First-principles data

At the DFT-r2SCAN level, KVO<sub>3</sub> (Pbcm) shows an average on-site IFC (K) of 37 N/m, an average on-site IFC (V) of 795 N/m and an average on-site IFC (O) of 254 N/m. According to DFT-r2SCAN, Zr<sub>2</sub>Ni<sub>2</sub>Sn (P4<sub>2</sub>/mnm) has an average on-site IFC (Zr) of 137 N/m, an average on-site IFC (Ni) of 104 N/m and an average on-site IFC (Sn) of 122 N/m. According to DFT-r2SCAN, Mn<sub>5</sub>B<sub>6</sub> (Cmmm) has an average on-site IFC (Mn) of 243 N/m and an average on-site IFC (B) of 242 N/m. According to DFT-r2SCAN, Ba<sub>2</sub>MgO<sub>3</sub> (C2/c) has an average on-site IFC (Ba) of 100 N/m, an average on-site IFC (Mg) of 230 N/m and an average on-site IFC (O) of 116 N/m.